Simulation summary

formula & space group & case & theory & remark & result \\
\hline
cation-codoped polar orthorhombic ZrO2 containing Si (3.12% of cation sites) and Sn (3.12% of cation sites) & - & mechanically free, single SQS configuration Zr30SiSnO64, uniform polarization flip, spacer layers turn polar and polar layers turn into spacers & HSE06 on r2SCAN+rVV10 geometries & not checked against measurements & activation barrier for ferroelectric switching 8.4 meV per formula unit \\
a single Au adatom at a close-packed step of W(110) & - & - & transition-state theory on r2SCAN+rVV10 & this method missed its lab check on barriers; the slab's magnetism may be an artefact & k_edge per path for hopping along the step foot (T = 25 °C) 1.7e+07 s⁻¹; k_edge per path for hopping along the step foot (T = 100 °C) 1.6e+08 s⁻¹; k_edge per path for hopping along the step foot (T = 250 °C) 2e+09 s⁻¹; k_edge per path for hopping along the step foot (T = 400 °C) 8.1e+09 s⁻¹ \\
MoP & P-6m2 & free-standing 1.13 nm thick (11-20) film, 7 atomic layers, with 5.6 N atoms/nm² adsorbed in an ordered layer on the top face & PBEsol on rescaled r2SCAN geometries & this method missed its lab check on elements' work functions & WF (avg. of top and bottom faces) 4.88 eV \\
antipolar orthorhombic (Pbca) ZrO2 with Sn on 6.25% of the cation sites & - & clamped to the polar phase's (111) plane at 0% biaxial strain, in its own lowest orientation, one quasi-random Zr30Sn2O64 cell & PBEsol & not checked against measurements & shortest axis of the pseudocubic unit cell 5.031 Å; intermediate edge length of the pseudocubic cell 5.074 Å; max(apc, bpc, cpc) 5.253 Å \\
clean Si(001)-2×1 & - & band of the bend of SiH bonded to C and two Si (mixed with the antisymmetric Si-C stretch of C bonded to four Si; skeletal bend at C bonded to four Si; the lower in wavenumber of 2 such; one mode per cell) at the reacting site after the step SiH2Cl2(g) → SiHCl2* + H* (at the two atoms of one dimer (bare Si and bare C)), 2.4 nm² cell & rev-vdW-DF2 & not checked against measurements; the product may have lower forms; less sure, as it couples to atoms that were held & infrared intensity per cell for polarization perpendicular to the surface 0.0 km/mol \\
Ag at the Rh(111)/TiN(111) coincidence interface with Ti-terminated TiN & - & 1 solute per 1.00 nm², 16:13 surface unit cell match, twist angle 13.9°, TiN strain -0.4% and -0.4% & r²SCAN & not checked against measurements; an idealized interface, with no sites tried inside the TiN; the conductor would break within itself first & solute segregation energy to the free TiN fracture surface relative to a substitutional site in bulk Rh (negative if bound) -1.24 eV \\
amorphous HfO2 on amorphous InGa3Zn2O8 & - & O atom (bonded to 1 H at 0.97 Å, 1 Ga at 1.91 Å and 1 Zn at 1.92 Å; bonded to the added H; 1.5 Å into the amorphous InGa3Zn2O8 from the interface) at Al on Ga's site with added H (charge +1; 1.4 Å into the amorphous InGa3Zn2O8 from the interface) in a stack & PBEsol ΔSCF on HSE06 geometries & atoms' shifts narrowly missed their lab check; one small model of the interface & EB − ⟨EB⟩ for O 1s (average taken inside the amorphous InGa3Zn2O8 without the defect) 1.04 eV; initial-state component of the O 1s binding-energy shift, referenced to the average peak position inside the pristine a-InGa3Zn2O8 0.29 eV; final-state shift ΔEFS(O 1s) vs. the mean line inside a-InGa3Zn2O8 without the defect 0.75 eV \\
α-quartz SiO2 & No. 154 & potassium interstitial (K_i), charge 0, spin 1/2, about C1 symmetry, nucleus: O with 2 Si at 1.60 to 1.61 Å, 3.59 Å from the atom with the most spin, mean of 2 alike & DD-PBE0 on HSE06 geometries & this charge is never the stable one & isotropic ¹⁷O hyperfine constant A_iso -13.4 MHz; axial component of the ¹⁷O hyperfine tensor, (A∥ − A_iso)/2 -1.26 MHz; electric quadrupole interaction constant eQV_zz/h of O-17 -5.62 MHz; N↑ − N↓ in the atom's Voronoi cell 0.031 electrons \\
As-vacancy defect near the interface of pseudomorphically strained In0.5Ga0.5As on InP(001) & - & 9.6 Å from interface 2 on the In0.5Ga0.5As side, at a site with 2 Ga and 2 In nearest neighbours & r²SCAN & one site in one model; one charge is only metastable; the same calculation in HSE06 missed its lab check & +3/+1 trap level above the In0.5Ga0.5As valence band edge -0.50 eV; +1/0 trap level above the In0.5Ga0.5As valence band edge 0.51 eV \\
8.2 H atoms nm⁻² on initially bare Si0.5Ge0.5(100) with p(2×2) buckled dimers & - & removal of one surface atom as GeH4(g), simulation cell with a 1.23 nm² cross-section parallel to the surface & rev-vdW-DF2//r2SCAN+rVV10 & not checked against measurements; a rebuilt layer, which a real surface needn't reach; an upper bound; its electronic state is in doubt; one random arrangement of the alloy & removal energy at the easiest site found, with any ligands taken from the surface 3.97 eV \\
A-La2O3 & - & gold at the lanthanum position (Au_La) & DD-RSH-CAM & - & shortest Au–O separation, defect charge +4 2.02 Å; off-center displacement of Au (charge state +4) 0.21 Å; shortest Au–O separation, defect charge +3 1.97 Å; off-center displacement of Au (charge state +3) 1.12 Å; shortest Au–O separation, defect charge +2 1.97 Å; off-center displacement of Au (charge state +2) 1.07 Å \\
beta-Si3N4 & No. 176 & magnesium-carbon pair (Mg_Si–C_N), charge 0, spin 1/2, on the N site with 3 Si at a mean 1.73 Å, about C1 symmetry, nucleus: Si with 3 N at 1.71 to 1.73 Å and 1 C at 1.91 Å, 1.91 Å from the atom with the most spin, the higher in isotropic coupling's size of 2 such & PBEsol on HSE06 geometries & - & N↑ − N↓ in the atom's Voronoi cell 0.005 electrons \\
O2/c(2×2)-Cl/Cu(100), θ(Cl) = 0.5 ML in fourfold hollow sites & - & adsorbed as the whole molecule, 0.99 per square nanometre & r2SCAN+rVV10 & - & E_def,surf 0.00 eV; adsorbate contribution to the deformation energy 0.00 eV; interaction energy of adsorbate and substrate frozen in their adsorbed geometries -0.12 eV; ΔEc,nl on adsorption (nonlocal dispersion term) -0.08 eV; change in zero-point vibrational energy on adsorption 0.01 eV; highest-frequency harmonic mode of the adsorbate 1620 1/cm \\
amorphous 3:1:1 indium-gallium-zinc oxide & - & O atom (bonded to 1 In, 1 Ga and 1 Zn at 1.85 to 2.21 Å), quenched sample no. 7, free of defects & r²SCAN & such values missed their lab check; a learned potential made the glass & ¹⁷O quadrupole coupling constant (C_Q) 5.61 MHz; EFG tensor asymmetry 0.36 \\
elementary step hfac* → CF3C(O)CC(CF3)O* + H* over Ir(100) & - & hfac: hexafluoroacetylacetonate & rev-vdW-DF2 & not checked against measurements & surface reaction energy ΔE, each adsorbate in its own cell -0.17 eV \\
rutile SnO2 & - & zinc-tantalum pair (Zn_Sn–Ta_Sn), charge +1, spin 1, about C1 symmetry, nucleus: Zn with 4 O at 1.94 to 2.22 Å, part of the defect, 2.31 Å from the atom with the most spin & r2SCAN on HSE06 geometries & the isotropic part lacks core polarization & isotropic part of the zinc-67 hyperfine coupling -8.69 MHz; axial component (A∥ − A_iso)/2 of the ⁶⁷Zn hyperfine tensor 0.80 MHz \\
cyclo[CH2CH2CHCHCH] adsorbed on an Al/Cu-terminated η2-CuAl(001) slab (axes b < c < a) & - & - & RPBE//rev-vdW-DF2 & the same calculation in rev-vdW-DF2 missed its lab check & E_form using CH4 gas and H2 gas as references 5.54 eV \\
4H-SiC & No. 186 & cadmium at the silicon position (Cd_Si), 4H, charge state -1, S = 1/2, Si(h) site, approx. C1 symmetry & HSE06 & - & total spin population on the C atoms 0.89 electrons; total spin population on the Cd atoms 0.08 electrons; total spin population on the Si atoms 0.04 electrons \\
Ge(110) surface with all other surface sites capped by H & - & reaction BH2* + H* → BH* + H2(g) (elimination from an adsorbed fragment; the group's H leaves with the other site's H, and its B atom bonds to that site) at two bonded surface atoms (Ge-BH2 and Ge-H), cell cross-section 1.36 nm² parallel to the surface & HSE06-D3(BJ)//r2SCAN+rVV10 & not checked against measurements; other bonds change too & E_rxn to fully separated products 1.69 eV \\
Mg3CdTe4 & P-43m & interstitial N, an ordered alloy & G₀W₀@r2SCAN + r2SCAN+rVV10 relaxation energies & a lower state may be missing; spin-orbit coupling matters here, and is left out; a charge may not be stable; an unsure finite-size correction; the host's gap may be too narrow; not converged with the cell's size; not checked against measurements & (-1/-3) thermodynamic transition level above the valence band edge 3.07 eV \\
β-Ga2O3 & No. 12 & oxygen-tin pair (O_i–Sn_Ga), charge 0, spin 1/2, on the Ga site with 6 O at a mean 2.00 Å, about C1 symmetry, nucleus: Sn with 7 O at 2.04 to 2.20 Å, part of the defect, 2.2 Å from the atom with the most spin & DD-PBE0 on HSE06 geometries & this charge is never the stable one; the isotropic part lacks core polarization & isotropic ¹¹⁹Sn hyperfine coupling constant A_iso 385 MHz; anisotropic part (A∥ − a)/2 of the ¹¹⁹Sn hyperfine interaction 12.9 MHz \\
fluorinated hexagonal (wurtzite) ZnO(10-10) with a surface F density of 11.9 nm⁻² & - & C atom (bonded to H, O and 2 C) of intact adsorbed iPrOH, coverage = 0.75/nm2 & r2SCAN ΔSCF on r2SCAN+rVV10 geometries & its lab check passed, but had no case like this; the surface is metastable, as it has a lower form; a bond of the surface opens & EB(C 1s) (adsorbate-free surface E_vac = 0, calibrated to one experimental line) 293.24 eV \\
InSb (F-43m) with Zn on 3.12% of the In sites (4.5×10²⁰ cm⁻³) & - & periodic array of neutral dopants, at the undoped r2SCAN+rVV10 lattice, no spin-orbit coupling & TASK on r2SCAN geometries & not checked against measurements & p/NA 1 \\
octafluorocyclobutane adsorbed on amorphous HfO2 with 6.7 F per nm² & - & adsorbed as the whole molecule, 0.84 per square nanometre & RPBE-D3//r2SCAN+rVV10 & not checked against measurements; one small patch, and a learned potential made the glass; the surface is metastable, as it has a lower form & E_ads (negative for stable adsorption) -0.31 eV \\